First-principles data

Formula  Space group  experiment  Functional  Formation energy [eV per atom]
TaIn2Se2  #160  -  r²SCAN+rVV10  -0.59
Rb2Be2O3  Immm  -  r²SCAN+rVV10  -2.27
GeAsSe  #52  -  r²SCAN  -0.21
GaRh2Fe3  #164  -  GGA-PBE  -0.24
RaPd2Bi2  P4/nmm  -  r²SCAN  -0.63
1T-HfS2  -  -  HSE06+D3  -1.77
VCs3O4  #44  -  r²SCAN+rVV10  -2.38
AlHf2SbTe2  P-4m2  -  r²SCAN+rVV10  -0.72
CaOsH8  P422  -  r²SCAN  -0.16
Sr3Ni7Si4  P63/mmc  -  r²SCAN+rVV10  -0.51
SrCa2In2Ge  Cmcm  -  r²SCAN  -0.61
Sr2AtIF2  #99  -  r²SCAN+rVV10  -3.10
TiZr5  #189  -  r²SCAN  0.04
ZnLa2Sb  #225  -  r²SCAN+rVV10  -0.72
Hg2Mg2Li  #127  -  r²SCAN  -0.23
ZnCu2SiO4  #21  -  HSE  -1.63
Zr2ScSe3  #164  -  r²SCAN  -1.38
NiTe  #160  NiTe (NiAs type, P63/mmc): formation enthalpy = -8.52 kcal/mol (298 K)  r²SCAN+rVV10  -0.21
B3AsSe6  #205  -  r²SCAN  -0.18
ZnMnO3  R-3  -  r²SCAN+U  -1.82
In3Sr5  #140  -  r²SCAN+rVV10  -0.45
Cs2CdZrSe4  Fddd  -  r²SCAN  -1.39
Sc2PtCd  Fm-3m  -  r²SCAN  -0.79
Sb2Te3  #164  Sb2Te3 (rhombohedral, R-3m): formation enthalpy = -56.5 kJ/mol (298 K)  r²SCAN  -0.13
MnBr2  #164  formation enthalpy = -92 kcal/mol, or -1.33 eV/atom (298 K, from Mn(s) and liquid Br2, evaluated from literature data)  r²SCAN+U  -1.27
AlFeMgH6  #216  -  r²SCAN  -0.06
CaNaBN2  #107  -  r²SCAN  -1.07
MoCs2As2  #148  -  r²SCAN  -0.28
Sr4ON2  R-3m  -  r²SCAN+rVV10  -1.31
RbBr2Cl  #160  -  r²SCAN+rVV10  -1.15
NaKSO4  #143  -  r²SCAN  -2.00
Ir2BaP2  #139  -  r²SCAN  -0.98